Calculated properties

We ran LAK on r²SCAN geometries on an O atom (bonded to 2 In and 1 Ga; to 1 In and 2 Ga without the defect; 2.55 Å from the defect) at interstitial H (charge +1; as a hydroxyl; nearest metals Ga at 2.5 Å, In at 2.5 Å, Ga at 2.7 Å, In at 2.7 Å and Ga at 3.0 Å) in amorphous In-Ga oxide (In:Ga = 3:1) (remark: such values missed their lab check; a learned potential made the glass; includes a lasting rearrangement of the glass) and found that its electric quadrupole coupling constant C_Q of the O-17 nucleus is 5.08 MHz.
When an O atom (bonded to 3 Ga; 3.60 Å from the defect) at interstitial H (charge +1; as a hydroxyl; nearest metals Zn at 2.3 Å, Ga at 2.6 Å, Ga at 2.6 Å, Zn at 2.6 Å and Zn at 2.7 Å) in amorphous gallium-zinc oxide (1:1 Ga:Zn) is calculated with r2SCAN (remark: such values missed their lab check; a learned potential made the glass), the electric quadrupole coupling constant C_Q of the O-17 nucleus is 6.28 MHz and the ηQ is 0.26.
We ran LAK on r²SCAN geometries on an O atom (bonded to 1 In and 2 Ga at 1.85 to 2.19 Å) in amorphous indium-gallium oxide (1:1 In:Ga) (defect-free quenched configuration #8) (remark: such values missed their lab check; a learned potential made the glass) and found that its electric quadrupole coupling constant C_Q of the O-17 nucleus is 2.80 MHz.
We ran r2SCAN on an O atom (bonded to 2 Ga and 1 Zn; 2.93 Å from the defect) at an O vacancy holding one H (charge +1; as H on metal; the missing O was bonded to 1 In, 1 Ga and 2 Zn; nearest metals Ga at 1.8 Å, Zn at 2.2 Å, In at 2.5 Å, Zn at 2.9 Å and Ga at 3.2 Å) in In-Ga-Zn oxide (amorphous, 1:1:2 metal atomic ratio) (remark: such values missed their lab check; a learned potential made the glass) and found that its electric quadrupole coupling constant C_Q of the O-17 nucleus is 5.22 MHz and its ηQ is 0.49.
We ran LAK on r²SCAN geometries on an O atom (bonded to 2 Ga and 1 Zn; 2.88 Å from the defect) at an O vacancy holding one H (charge -1; as H on metal; the missing O was bonded to 3 Ga; nearest metals Ga at 1.5 Å, Ga at 2.0 Å, Zn at 2.7 Å, Ga at 2.8 Å and Zn at 3.4 Å) in amorphous gallium-zinc oxide (2:1 Ga:Zn) (remark: such values missed their lab check; a learned potential made the glass; metals trap two of the electrons) and found that its electric quadrupole coupling constant C_Q of the O-17 nucleus is 4.21 MHz.
When an O atom (bonded to 3 Ga; 3.13 Å from the defect) at an O vacancy (charge 0; the missing O was bonded to 1 In and 2 Ga; nearest metals Ga at 1.8 Å, In at 1.8 Å, Ga at 2.6 Å, Ga at 3.3 Å and Ga at 3.3 Å) in In-Ga-Zn oxide (amorphous, 1:4:1 metal atomic ratio) is calculated with HSE06 on r²SCAN geometries (remark: such values missed their lab check; a learned potential made the glass), the electric quadrupole coupling constant C_Q of the O-17 nucleus is 3.88 MHz.
We ran r2SCAN on an O atom (bonded to 4 In; 3.58 Å from the defect) at an O vacancy (charge 0; the missing O was bonded to 3 In; nearest metals In at 1.7 Å, In at 1.8 Å, In at 2.1 Å, In at 3.5 Å and In at 3.8 Å) in amorphous indium-zinc oxide (5:1 In:Zn) (remark: such values missed their lab check; a learned potential made the glass; it may ionize in a larger cell) and found that its electric quadrupole coupling constant C_Q of the O-17 nucleus is -2.43 MHz and its ηQ is 0.74.
We ran LAK on r²SCAN geometries on an O atom (bonded to 1 In and 2 Ga at 1.84 to 2.18 Å) in In-Ga-Zn oxide (amorphous, 1:3:2 metal atomic ratio) (defect-free quenched configuration #8) (remark: such values missed their lab check; a learned potential made the glass) and found that its electric quadrupole coupling constant C_Q of the O-17 nucleus is 4.27 MHz.
We ran r2SCAN on an O atom (bonded to 3 In and 1 Ga; to 2 In and 1 Ga without the defect; 2.16 Å from the defect) at an O vacancy (charge +2; the missing O was bonded to 1 In and 2 Ga; nearest metals Ga at 1.7 Å, Ga at 2.2 Å, In at 2.3 Å, Zn at 3.1 Å and In at 3.3 Å) in In-Ga-Zn oxide (amorphous, 2:1:1 metal atomic ratio) (remark: such values missed their lab check; a learned potential made the glass; includes a lasting rearrangement of the glass) and found that its electric quadrupole coupling constant C_Q of the O-17 nucleus is -1.54 MHz and its ηQ is 0.42.
When an O atom (bonded to 1 In and 2 Zn; 3.65 Å from the defect) at interstitial H (charge -1; as a hydroxyl; nearest metals Zn at 2.4 Å, Ga at 2.6 Å, In at 2.7 Å, In at 2.8 Å and Ga at 3.0 Å) in In-Ga-Zn oxide (amorphous, 2:3:1 metal atomic ratio) is calculated with LAK on r²SCAN geometries (remark: such values missed their lab check; a learned potential made the glass; it may ionize in a larger cell; metals trap two of the electrons, and in HSE06 such forms are almost never as stable as charge +1), the electric quadrupole coupling constant C_Q of the O-17 nucleus is 3.55 MHz.
When an O atom (bonded to 2 In and 1 Zn; 3.15 Å from the defect) at an O vacancy holding one H (charge +1; as H on metal; the missing O was bonded to 4 Zn; nearest metals Zn at 1.9 Å, Zn at 1.9 Å, Zn at 2.4 Å, Zn at 3.1 Å and Zn at 3.2 Å) in amorphous indium-zinc oxide (1:2 In:Zn) is calculated with LAK on r²SCAN geometries (remark: such values missed their lab check; a learned potential made the glass), the electric quadrupole coupling constant C_Q of the O-17 nucleus is 3.86 MHz.
When an O atom (bonded to 2 In and 1 Ga; 3.08 Å from the defect) at an O vacancy (charge 0; the missing O was bonded to 2 In and 1 Ga; nearest metals Ga at 1.5 Å, In at 1.9 Å, In at 2.4 Å, In at 3.2 Å and Ga at 3.3 Å) in amorphous In-Ga oxide (In:Ga = 2:1) is calculated with LAK on r²SCAN geometries (remark: such values missed their lab check; a learned potential made the glass), the electric quadrupole coupling constant C_Q of the O-17 nucleus is 3.48 MHz.
We ran HSE06 on r²SCAN geometries on an O atom (bonded to 3 Ga; 2.64 Å from the defect) at an O vacancy holding one H (charge -1; as H on metal; the missing O was bonded to 3 Ga; nearest metals Ga at 1.6 Å, Ga at 1.7 Å, Ga at 2.2 Å, Ga at 3.2 Å and Ga at 3.3 Å) in amorphous gallium-zinc oxide (5:1 Ga:Zn) (remark: such values missed their lab check; a learned potential made the glass; metals trap two of the electrons) and found that its electric quadrupole coupling constant C_Q of the O-17 nucleus is 5.65 MHz.
When an O atom (bonded to 1 In and 3 Zn; 2.91 Å from the defect) at interstitial H (charge -1; as H on metal; nearest metals Zn at 1.6 Å, In at 2.0 Å, Zn at 2.7 Å, Zn at 2.8 Å and Zn at 3.1 Å) in In-Ga-Zn oxide (amorphous, 4:2:3 metal atomic ratio) is calculated with LAK on r²SCAN geometries (remark: such values missed their lab check; a learned potential made the glass; usually not the lowest form at this charge; includes a lasting rearrangement of the glass), the electric quadrupole coupling constant C_Q of the O-17 nucleus is 1.46 MHz.
We ran r2SCAN on an O atom (bonded to 3 Ga; 2.58 Å from the defect) at an O vacancy holding one H (charge -1; as H on metal; the missing O was bonded to 3 Ga; nearest metals Ga at 1.4 Å, Ga at 1.5 Å, Ga at 2.6 Å, Ga at 2.8 Å and Ga at 3.4 Å) in amorphous Ga2O3 (a-Ga2O3) (remark: such values missed their lab check; a learned potential made the glass; the structure isn't a minimum in HSE06; metals trap two of the electrons) and found that its electric quadrupole coupling constant C_Q of the O-17 nucleus is 6.54 MHz and its ηQ is 0.51.
When an O atom (bonded to 2 In and 1 Zn; to 3 In and 1 Zn without the defect; 2.40 Å from the defect) at interstitial H (charge -1; as a hydroxyl; nearest metals In at 2.3 Å, Zn at 2.5 Å, In at 2.5 Å, In at 2.7 Å and Zn at 3.0 Å) in In-Ga-Zn oxide (amorphous, 5:1:3 metal atomic ratio) is calculated with LAK on r²SCAN geometries (remark: such values missed their lab check; a learned potential made the glass; metals trap two of the electrons, and in HSE06 such forms are almost never as stable as charge +1; includes a lasting rearrangement of the glass), the electric quadrupole coupling constant C_Q of the O-17 nucleus is 4.31 MHz.
We ran r²SCAN with semicore states on an O atom (bonded to 3 In at 2.09 to 2.11 Å) in In-Ga-Zn oxide (amorphous, 10:1:1 metal atomic ratio) (defect-free quenched configuration #5) (remark: such values missed their lab check; a learned potential made the glass) and found that its electric quadrupole coupling constant C_Q of the O-17 nucleus is 5.17 MHz.
We ran r2SCAN on an O atom (bonded to 1 In, 1 Ga and 1 Zn; 3.20 Å from the defect) at an O vacancy holding one H (charge +1; as H on metal; the missing O was bonded to 1 In and 2 Ga; nearest metals Ga at 1.9 Å, In at 2.1 Å, Ga at 2.4 Å, Zn at 2.8 Å and In at 3.6 Å) in In-Ga-Zn oxide (amorphous, 1:2:1 metal atomic ratio) (remark: such values missed their lab check; a learned potential made the glass) and found that its electric quadrupole coupling constant C_Q of the O-17 nucleus is 6.54 MHz and its ηQ is 0.45.
When an O atom (neighbours Ga at 1.88 Å (which has 5 O), Ga at 1.89 Å (5 O), Ga at 1.98 Å (4 O); 2.93 Å from the defect) at an O vacancy (charge 0; the missing O was bonded to 3 Ga; nearest metals Ga at 1.4 Å, Ga at 1.7 Å, Ga at 2.8 Å, Ga at 3.1 Å and Ga at 3.3 Å) in amorphous In-Ga oxide (In:Ga = 1:5) is calculated with LAK on r²SCAN geometries (remark: such values missed their lab check; a learned potential made the glass; includes a lasting rearrangement of the glass), the electric quadrupole coupling constant C_Q of the O-17 nucleus is 3.81 MHz and the ηQ is 0.39.
When an O atom (bonded to 5 Zn; 2.42 Å from the defect) at an O vacancy holding one H (charge +1; as H on metal; the missing O was bonded to 4 Zn; nearest metals Zn at 1.9 Å, Zn at 2.0 Å, Zn at 2.0 Å, Zn at 2.4 Å and Zn at 3.1 Å) in amorphous gallium-zinc oxide (1:5 Ga:Zn) is calculated with HSE06 on r²SCAN geometries (remark: such values missed their lab check; a learned potential made the glass), the electric quadrupole coupling constant C_Q of the O-17 nucleus is 1.59 MHz.
We ran HSE06 on r²SCAN geometries on an O atom (bonded to 3 In; to 3 In and 1 Zn without the defect; 2.93 Å from the defect) at an O vacancy with one H 3.7 Å away (charge +1; as H on metal; the missing O was bonded to 3 In and 2 Zn; the metals nearest to the vacant site are Zn at 2.2 Å, In at 2.2 Å, In at 2.3 Å, In at 2.5 Å and Zn at 2.5 Å) in amorphous In-Ga-Zn oxide (In:Ga:Zn = 2:1:3) (remark: such values missed their lab check; a learned potential made the glass) and found that its electric quadrupole coupling constant C_Q of the O-17 nucleus is 5.32 MHz.
We ran LAK on r²SCAN geometries on an O atom (bonded to 3 In and 1 Zn; 2.44 Å from the defect) at an O vacancy with one H 2.3 Å away (charge -1; as H on metal; the missing O was bonded to 1 In and 3 Zn; the metals nearest to the vacant site are In at 1.5 Å, Zn at 1.7 Å, Zn at 1.9 Å, Zn at 2.4 Å and Zn at 3.4 Å) in amorphous indium-zinc oxide (1:1 In:Zn) (remark: such values missed their lab check; a learned potential made the glass; it may ionize in a larger cell; metals trap two of the electrons, and in HSE06 such forms are almost never as stable as charge +1; the sign means little, as η is near 1) and found that its electric quadrupole coupling constant C_Q of the O-17 nucleus is -0.88 MHz.
We ran LAK on r²SCAN geometries on an O atom (bonded to 4 Zn at 1.87 to 2.10 Å) in In-Ga-Zn oxide (amorphous, 1:3:6 metal atomic ratio) (defect-free quenched configuration #8) (remark: such values missed their lab check; a learned potential made the glass; the sign means little, as η is near 1) and found that its electric quadrupole coupling constant C_Q of the O-17 nucleus is -2.31 MHz.
When an O atom (bonded to 1 Ga and 2 Zn at 1.81 to 2.04 Å) in a-InGaZnO4 obtained at a quenching rate of 3 K ps⁻¹ (defect-free quenched configuration #6) is calculated with r²SCAN with semicore states (remark: such values missed their lab check; a learned potential made the glass), the electric quadrupole coupling constant C_Q of the O-17 nucleus is -5.80 MHz.